Calculated properties

With transition-state theory on RPBE//r2SCAN+rVV10, we obtain for the etch step (*Si)(*SiH)2SiF + HCl(g) → (*Si)(*SiH)SiClF + *SiH2 (HCl breaking the Si-Si chain bond) on H-Si(110) surface with each top Si atom singly terminated (A$_{cell}$ = 1.25 nm²) (remark: r2SCAN+rVV10 missed its lab check on barriers) a log10(r/s⁻¹) for barrier crossing per vacant site from the gas at 1 Torr and 25 °C of -28.1, a log10(r/s⁻¹) for barrier crossing per vacant site from the gas at 1 Torr and 250 °C of -14.8 and a log10(r/s⁻¹) for barrier crossing per vacant site from the gas at 1 Torr and 600 °C of -7.5. With r2SCAN+rVV10//rev-vdW-DF2, we obtain for Ti(N(CH3)2)Cl2 adsorbed on Si-terminated C54-TiSi2(111) (remark: the same calculation in rev-vdW-DF2 missed its lab check) an E$_{form}$ (ref. Ti(s), CH$_4$(g), NH$_3$(g), HCl(g), H$_2$(g)) of -2.70 eV. Calculations on yttrium substituted for hafnium at the head-to-tail 90° domain wall on the (011) plane of HfO$_2$ (space group Pca2_1) ((a,c,b) twin with b and c interchanged, q = -1, defect site (0, 0, 0) in the nonpolar reference cell, 1 defect per 74 Å² of DW, DW migration with each O staying inside its cation tetrahedron) with PBEsol on r2SCAN+rVV10 geometries (remark: not checked against measurements; the periodic cell distorts the wall's potential step; uncorrected for its images' field, which can attract the wall) yield an energy barrier for the DW to step through the point defect, easy direction of motion of 0.023 eV, an energy barrier for the DW to step through the point defect, hard direction of motion of 0.185 eV, an overall DW propagation barrier across the defect site (easier direction) of 0.244 eV and an overall barrier to wall passage through the defect, higher-barrier direction of 0.272 eV. With HSE06 on r2SCAN geometries, we obtain for an O atom (bonded to 3 In and 1 Zn at 2.05 to 2.28 Å) in indium zinc oxide (amorphous, 1 In per 1 Zn) (no defects, quench #4) (remark: such values missed their lab check; a learned potential made the glass) a ¹⁷O NMR quadrupolar coupling parameter C_Q of -1.44 MHz.